Computed values

r2SCAN meta-GGA gives Zr4IrPt [P4/mcc] a DOS at the Fermi level of 1.05 per eV per atom.